Computed values

[r2SCAN on HSE06 geometries] 2H-AlN, nitrogen self-interstitial neighboring aluminum-site yttrium (N_{i}–Y_{Al}), charge 0, spin 1/2, about Cs symmetry, nucleus: Al with 4 N at 1.90 to 1.92 Å, 2.96 Å from the atom with the most spin: ²⁷Al quadrupolar coupling constant = 2.12 MHz, local spin population from Voronoi analysis = -0.002 electrons
[DD-PBE0 on HSE06 geometries] α-Al2O3 [R-3c], Hg on Al's site, charge +1, spin 1, about C3 symmetry, nucleus: Al with 6 O at 1.84 to 1.98 Å, 3.27 Å from the atom with the most spin, mean of 3 alike: ²⁷Al quadrupolar coupling constant = 2.64 MHz, local spin population from Voronoi analysis = -0.001 electrons